First-principles data

[r2SCAN] HgBeSe2 in I-42d: theoretical density = 6.82 g/cm³, formation energy ΔEcp relative to the most competing phases = 30 meV atom⁻¹, atomization energy per atom = 2.90 eV atom⁻¹